Crystal	Symmetry	Case	Theory	Remark	Result	experiment
Na2TaNbO6	Imm2, No. 44	-	HSE	-	computed E_g 3.67 eV	-
Hf3TiBi2P2	P3m1	-	HSE	-	E_f -0.92 eV/atom	-
ScAl4As5	I-4, No. 82	-	TASK	-	computed min. direct gap 2.808 eV	-
Cu3MoAs2	P-4m2, No. 115	-	r²SCAN	without LO-TO splitting	top zone-centre optical mode 261 cm^-1	-
BeZnHgTe3	Cc, No. 9	-	GGA-PBEsol	-	hole effective mass m_h* harmonically averaged over directions 0.219 mₑ; isotropic shear modulus μ (Hill approximation) 24.17 GPa; VRH Young's modulus 62.47 GPa; Poisson's ratio (Voigt–Reuss–Hill average) 0.292; longitudinal sound velocity v_l (polycrystalline) 3.529 km/s	-
ZnHgTe2	P3m1, No. 156	ε_biax = -3% in the (11-20) plane	GGA-PBEsol	-	strain-induced change in total energy 12.33 meV per atom; mean in-plane stress (negative in compression) -2.000 GPa	-
alpha-AgGaO2	R-3m, No. 166	uniaxial [11-20] strain of +1%	DD-r2SCANH	-	computed min. direct gap 3.900 eV	unstrained AgGaO2 (β, Pna21): band gap = 2.1 eV
MgYAu2Hg2	P-3m1, No. 164	using the MgYAu2Zn2 cell parameters	GGA-PBEsol	-	electronic density of states near the Fermi level (within about 0.2 eV) 0.423 states/eV per atom	-